First-principles data

Crystal, Method, Remark, Activation energy for adatom hopping along the easiest direction [eV]
single Au adatom on 1.5% biaxially tensile-strained Ir(111), r²SCAN+rVV10, not checked against measurements; the program warned about an electronic state, 0.184
a single W adatom on two layers of pseudomorphic Ti on Ta(110), PBEsol, not checked against measurements; a lower route may have been missed; the program warned about an electronic state; the added element's arrangement is assumed, 0.485
Hf monomer on the bare WC(0001) surface with W termination, RPBE, the same calculation in r2SCAN+rVV10 missed its lab check on barriers, 0.167